Computed values

## bare (0001)-oriented cobalt surface, surface Co atom (bonded to 9 Co, and to 2 C and Mo of the adsorbate; 0.2 Å above the adsorbate-free surface's top heavy atom) beside intact adsorbed Mo(CO)6, adsorbed at an areal density of 1.19/nm²
RPBE ΔSCF on r2SCAN+rVV10 geometries results
remark: its lab check passed, but had no case like this; its calibration, in a metal, may not carry over; at best metastable, as a reacted form is lower; about the mean of a spin-split line
Co 2p3/2 XPS peak position on a Fermi-referenced binding-energy scale calibrated with one measured line: 778.21 eV

## (111)-oriented CoSi2 with a bare surface ending in the atomic planes Si, Co, Si, surface Co atom (bonded to 7 Si, and to Si of the adsorbate; 0.5 Å below the adsorbate-free surface's top heavy atom) beside reacted SiH3Cl (split into SiH3 (on Co and Si) and Cl (on Co and Si)), adsorbed at an areal density of 0.91/nm²
RPBE ΔSCF on r2SCAN+rVV10 geometries results
remark: its lab check passed, but had no case like this; its calibration, in a metal, may not carry over; other products may be lower
Co 2p3/2 XPS peak position on a Fermi-referenced binding-energy scale calibrated with one measured line: 778.89 eV